BN [F-43m], Be on B's site next to C on B's site
functional: r2SCAN
lowest energy found relative to the nearest pair (charge 0, 3.61 Å apart): 0.22 eV

anatase titanium dioxide [#141], F_O-F_O complex
functional: r2SCAN
lowest energy found relative to the nearest pair (charge +2, 3.73 Å apart): -0.03 eV
lowest energy found relative to the nearest pair (charge +2, 3.78 Å apart): -0.03 eV
lowest energy found relative to the nearest pair (charge +2, 3.97 Å apart): 0.31 eV
lowest energy found relative to the nearest pair (charge +2, 4.51 Å apart): -0.03 eV

CuAu-I ordered InGaAs2 [P-4m2], Sn on In's site next to Te on As's site, an ordered alloy
functional: r2SCAN
lowest energy found relative to the nearest pair (charge +2, 4.8 Å apart): -0.21 eV
lowest energy found relative to the nearest pair (charge +2, 4.91 Å apart): -0.21 eV

zinc-blende gallium arsenide, Si_As-Si_Ga complex
functional: r2SCAN
lowest energy found relative to the nearest pair (charge 0, 4.7 Å apart): 0.35 eV

wurtzite gallium nitride, B_Ga-C_N complex
functional: r2SCAN
lowest energy found relative to the nearest pair (charge -1, 3.23 Å apart): 0.39 eV
lowest energy found relative to the nearest pair (charge -1, 3.73 Å apart): 0.28 eV
lowest energy found relative to the nearest pair (charge -1, 3.74 Å apart): 0.24 eV
lowest energy found relative to the nearest pair (charge -1, 4.54 Å apart): 0.17 eV

monoclinic hafnia, In_Hf-Sr_Hf complex
functional: r2SCAN
lowest energy found relative to the nearest pair (charge -3, 4.54 Å apart): -0.07 eV

4H-silicon carbide, B_Si-V_C complex
functional: r2SCAN
lowest energy found relative to the nearest pair (charge -1, 3.61 Å apart): 1.08 eV

C [Fd-3m], Be on C's site next to Si on C's site
functional: r2SCAN
lowest energy found relative to the nearest pair (charge -2, 2.52 Å apart): -2.45 eV
lowest energy found relative to the nearest pair (charge -2, 2.95 Å apart): -2.29 eV
lowest energy found relative to the nearest pair (charge -2, 3.56 Å apart): -2.07 eV